Calculated properties

| crystal | space group | theory | D(E) averaged from about 0.2 eV below to about 0.2 eV above EF [states/eV per atom] | Fermi velocity averaged over the Fermi surface [10⁵ m/s] | near-EF spin polarization [%] | Hill shear modulus [GPa] | VRH-averaged elastic modulus E [GPa] | elastic constant C11 [GPa] |
|---|---|---|---|---|---|---|---|---|
| CoAu2Nb | P4/mmm, tetragonal | PBEsol | 1.316 | 1.923 | 41.49 | 39.62 | 111.4 | 233.0 |